Computed values

We ran r²SCAN+rVV10 on BaMg6Bi4 in I4/mmm and found that its electrons per atom (filled shells, Ba 5p) is 6.0, its band centre from the Fermi level (filled shells, Ba 5p) is -14.86 eV, its electrons per atom (filled shells, Bi 6s) is 1.9, its band centre from the Fermi level (filled shells, Bi 6s) is -11.74 eV, its electrons per atom (filled shells, Bi 6p) is 4.8 and its band centre from the Fermi level (filled shells, Bi 6p) is -3.29 eV.
We ran r²SCAN+rVV10 on Cs3La2TbSe6 in C2/m and found that its electrons per atom (filled shells, Se 4p) is 4.9 and its band centre from the valence band top (filled shells, Se 4p) is -1.14 eV.
We ran r²SCAN on Sc₅HfIn₂ in Pbam and found that its electrons per atom (filled shells, In 5p) is 2.8 and its band centre from the Fermi level (filled shells, In 5p) is -2.12 eV.
When TaMn₂Ni₉ in P4/mmm is calculated with r²SCAN, the electrons per atom (filled shells, Ta 5d) is 4.1, the band centre from the Fermi level (filled shells, Ta 5d) is -3.68 eV, the electrons per atom (filled shells, Mn 3d) is 5.7, the band centre from the Fermi level (filled shells, Mn 3d) is -2.66 eV, the electrons per atom (filled shells, Ni 3d) is 8.8 and the band centre from the Fermi level (filled shells, Ni 3d) is -2.24 eV.
We ran r²SCAN on K₃LiTh₂O₆ in C2/m and found that its electrons per atom (filled shells, K 3p) is 6.0, its band centre from the valence band top (filled shells, K 3p) is -12.26 eV, its electrons per atom (filled shells, Th 6d) is 1.5, its band centre from the valence band top (filled shells, Th 6d) is -1.88 eV, its electrons per atom (filled shells, Th 5f) is 0.7 and its band centre from the valence band top (filled shells, Th 5f) is -0.83 eV.
When C₁₀H₁₄B₂Cl₄CuN₂O₄ in P-1 is calculated with r²SCAN+rVV10, the electrons per atom (filled shells, N 2p) is 3.4, the band centre from the valence band top (filled shells, N 2p) is -7.46 eV, the electrons per atom (filled shells, H 1s) is 0.6, the band centre from the valence band top (filled shells, H 1s) is -7.04 eV, the electrons per atom (filled shells, Cu 3d) is 9.3 and the band centre from the valence band top (filled shells, Cu 3d) is -1.89 eV.
When C₃₂H₂₈N₂S₄ in P-1 is calculated with r²SCAN+rVV10, the electrons per atom (filled shells, C 2p) is 2.8, the band centre from the valence band top (filled shells, C 2p) is -5.11 eV, the electrons per atom (filled shells, H 1s) is 0.7, the band centre from the valence band top (filled shells, H 1s) is -6.06 eV, the electrons per atom (filled shells, N 2p) is 3.5 and the band centre from the valence band top (filled shells, N 2p) is -4.09 eV.
When KGdP₂O₇·2H₂O in P2₁/c is calculated with r²SCAN, the electrons per atom (filled shells, H 1s) is 0.4, the band centre from the valence band top (filled shells, H 1s) is -6.70 eV, the electrons per atom (filled shells, P 3p) is 1.1, the band centre from the valence band top (filled shells, P 3p) is -4.86 eV, the electrons per atom (filled shells, O 2p) is 5.0 and the band centre from the valence band top (filled shells, O 2p) is -2.72 eV.
When Mg₄GaSn₄ in I4/mmm is calculated with r²SCAN, the electrons per atom (filled shells, Sn 5p) is 3.0 and the band centre from the Fermi level (filled shells, Sn 5p) is -3.00 eV.
When Sc4Rh2CuIn in R-3m is calculated with r²SCAN, the electrons per atom (filled shells, In 5s) is 1.2, the band centre from the Fermi level (filled shells, In 5s) is -6.22 eV, the electrons per atom (filled shells, In 5p) is 2.7 and the band centre from the Fermi level (filled shells, In 5p) is -2.42 eV.
We ran r²SCAN on BaBiIO₆ in P312 and found that its electrons per atom (filled shells, I 5p) is 1.4, its band centre from the valence band top (filled shells, I 5p) is -6.27 eV, its electrons per atom (filled shells, O 2p) is 5.0 and its band centre from the valence band top (filled shells, O 2p) is -2.61 eV.
We ran r²SCAN on ScHf₅N₆ in C2/m and found that its electrons per atom (filled shells, Sc 3d) is 1.6, its band centre from the Fermi level (filled shells, Sc 3d) is -4.36 eV, its electrons per atom (filled shells, Hf 5d) is 2.4, its band centre from the Fermi level (filled shells, Hf 5d) is -4.77 eV, its electrons per atom (filled shells, N 2p) is 4.2 and its band centre from the Fermi level (filled shells, N 2p) is -5.71 eV.
We ran r²SCAN on GdNiGe₃ in Cmmm and found that its electrons per atom (filled shells, Gd 5d) is 2.3, its band centre from the Fermi level (filled shells, Gd 5d) is -2.90 eV, its electrons per atom (filled shells, Gd 4f) is 7.1, its band centre from the Fermi level (filled shells, Gd 4f) is -5.43 eV, its electrons per atom (filled shells, Ni 3d) is 8.9 and its band centre from the Fermi level (filled shells, Ni 3d) is -2.51 eV.
When CaAl2O4 in P21 is calculated with r²SCAN, the electrons per atom (filled shells, Al 3p) is 0.7, the band centre from the valence band top (filled shells, Al 3p) is -2.88 eV, the electrons per atom (filled shells, O 2p) is 5.3 and the band centre from the valence band top (filled shells, O 2p) is -1.87 eV.
We ran r²SCAN on Ag₂InS₃ in Cc and found that its electrons per atom (filled shells, Ag 4d) is 9.7, its band centre from the Fermi level (filled shells, Ag 4d) is -3.42 eV, its electrons per atom (filled shells, In 5s) is 1.0, its band centre from the Fermi level (filled shells, In 5s) is -6.59 eV, its electrons per atom (filled shells, In 5p) is 1.5 and its electrons per atom (filled shells, S 3p) is 4.8.
When Cs4Ag2SbP in Amm2 is calculated with r²SCAN+rVV10, the electrons per atom (filled shells, Cs 5p) is 6.0, the band centre from the valence band top (filled shells, Cs 5p) is -9.76 eV, the electrons per atom (filled shells, Ag 4d) is 9.8, the band centre from the valence band top (filled shells, Ag 4d) is -4.11 eV, the electrons per atom (filled shells, Sb 5s) is 1.7 and the band centre from the valence band top (filled shells, Sb 5s) is -8.15 eV.
We ran r²SCAN on TiNi₂Ga₅ in I4/mmm and found that its electrons per atom (filled shells, Ti 3d) is 3.1, its band centre from the Fermi level (filled shells, Ti 3d) is -1.92 eV, its electrons per atom (filled shells, Ni 3d) is 8.9, its band centre from the Fermi level (filled shells, Ni 3d) is -2.25 eV, its electrons per atom (filled shells, Ga 4s) is 1.0 and its band centre from the Fermi level (filled shells, Ga 4s) is -7.26 eV.
When Pb₅Bi₂S₈ in P-3m1 is calculated with r²SCAN+rVV10, the electrons per atom (filled shells, Pb 6s) is 1.9, the band centre from the valence band top (filled shells, Pb 6s) is -7.28 eV, the electrons per atom (filled shells, Pb 6p) is 1.5, the electrons per atom (filled shells, Bi 6s) is 2.0, the band centre from the valence band top (filled shells, Bi 6s) is -10.48 eV and the electrons per atom (filled shells, Bi 6p) is 2.2.
When Sr₃Cu₂ in R-3 is calculated with r²SCAN, the electrons per atom (filled shells, Cu 3d) is 9.9 and the band centre from the Fermi level (filled shells, Cu 3d) is -2.88 eV.
We ran r²SCAN on Ba₂Ag₃Zn₄Sn in P-4m2 and found that its electrons per atom (filled shells, Ba 5p) is 6.0, its band centre from the Fermi level (filled shells, Ba 5p) is -13.86 eV, its electrons per atom (filled shells, Ag 4d) is 9.9, its band centre from the Fermi level (filled shells, Ag 4d) is -5.10 eV, its electrons per atom (filled shells, Zn 3d) is 10 and its band centre from the Fermi level (filled shells, Zn 3d) is -7.50 eV.
When AgBi₃O₂(PO₄)₂ in P1 is calculated with r²SCAN, the electrons per atom (filled shells, P 3p) is 1.0, the band centre from the valence band top (filled shells, P 3p) is -6.04 eV, the electrons per atom (filled shells, O 2p) is 5.0 and the band centre from the valence band top (filled shells, O 2p) is -3.69 eV.
We ran r²SCAN on Ca₄Al₅Si₆ in Cmc2₁ and found that its electrons per atom (filled shells, Al 3p) is 2.1, its band centre from the Fermi level (filled shells, Al 3p) is -4.82 eV, its electrons per atom (filled shells, Si 3p) is 3.5 and its band centre from the Fermi level (filled shells, Si 3p) is -3.07 eV.
We ran r²SCAN on LiCu₃Br₄ in I-42m and found that its electrons per atom (filled shells, Cu 3d) is 9.9, its band centre from the valence band top (filled shells, Cu 3d) is -1.08 eV, its electrons per atom (filled shells, Br 4p) is 5.6 and its band centre from the valence band top (filled shells, Br 4p) is -4.47 eV.
We ran r²SCAN on LaCoNb₂N₄ in Cmcm and found that its electrons per atom (filled shells, Nb 4d) is 3.2, its band centre from the Fermi level (filled shells, Nb 4d) is -4.43 eV, its electrons per atom (filled shells, N 2p) is 4.0 and its band centre from the Fermi level (filled shells, N 2p) is -4.98 eV.
We ran r²SCAN+rVV10 on C₁₄H₁₂CoF₂O₆ in P2₁/c and found that its electrons per atom (filled shells, O 2p) is 4.8, its band centre from the valence band top (filled shells, O 2p) is -5.10 eV, its electrons per atom (filled shells, F 2p) is 5.1 and its band centre from the valence band top (filled shells, F 2p) is -6.88 eV.
We ran r²SCAN on CaAu₂Zn₂In in P-3m1 and found that its electrons per atom (filled shells, In 5p) is 3.0 and its band centre from the Fermi level (filled shells, In 5p) is -3.56 eV.
We ran r²SCAN on Sr2Pd3Si5 in Ibam and found that its electrons per atom (filled shells, Pd 4d) is 9.3, its band centre from the Fermi level (filled shells, Pd 4d) is -3.98 eV, its electrons per atom (filled shells, Si 3p) is 3.0 and its band centre from the Fermi level (filled shells, Si 3p) is -3.43 eV.
When Sr₃Ru₂Sn₇ in Cmmm is calculated with r²SCAN, the electrons per atom (filled shells, Ru 4d) is 7.7, the band centre from the Fermi level (filled shells, Ru 4d) is -2.04 eV, the electrons per atom (filled shells, Sn 5s) is 1.5, the band centre from the Fermi level (filled shells, Sn 5s) is -7.31 eV, the electrons per atom (filled shells, Sn 5p) is 2.8 and the band centre from the Fermi level (filled shells, Sn 5p) is -2.46 eV.
When Cs₂Ag₂SnS₄ in P4₂/mcm is calculated with r²SCAN+rVV10, the electrons per atom (filled shells, Cs 5p) is 6.0, the band centre from the valence band top (filled shells, Cs 5p) is -8.40 eV, the electrons per atom (filled shells, Ag 4d) is 9.8, the band centre from the valence band top (filled shells, Ag 4d) is -3.04 eV, the electrons per atom (filled shells, Sn 5s) is 1.2 and the band centre from the valence band top (filled shells, Sn 5s) is -8.74 eV.
When C₁₄H₁₄O₂S₂ in P-1 is calculated with r²SCAN+rVV10, the electrons per atom (filled shells, S 3p) is 4.0 and the band centre from the valence band top (filled shells, S 3p) is -2.79 eV.
When Sr₂Bi in I4/mmm is calculated with r²SCAN+rVV10, the electrons per atom (filled shells, Bi 6s) is 1.8, the band centre from the Fermi level (filled shells, Bi 6s) is -10.82 eV, the electrons per atom (filled shells, Bi 6p) is 4.9 and the band centre from the Fermi level (filled shells, Bi 6p) is -2.29 eV.
We ran r²SCAN on BaLa₄Ti₄O₁₅ in P-3c1 and found that its electrons per atom (filled shells, Ba 5p) is 5.9, its band centre from the valence band top (filled shells, Ba 5p) is -9.80 eV, its electrons per atom (filled shells, La 5d) is 1.1, its band centre from the valence band top (filled shells, La 5d) is -2.48 eV, its electrons per atom (filled shells, La 4f) is 0.2 and its band centre from the valence band top (filled shells, La 4f) is -1.54 eV.